Within rev-vdW-DF2, Ru(chd)(CO)3 adsorbed on Ru(0001) precovered with 3.8 CO per nm² (1.59 nm² cell, chd: 1,3-cyclohexadiene) is found to have a shortest Ru(adsorbate)–Ru(surface) bond length of 2.76 Å, a d_min(C–Ru), adsorbate C to surface Ru of 2.13 Å, a d_min(O–Ru), adsorbate O to surface Ru of 2.14 Å, a length of the longest Ru-C bond within the adsorbed species of 2.27 Å, a longest C-C bond length in the adsorbate of 1.54 Å and a length of the longest C-O bond within the adsorbed species of 1.26 Å.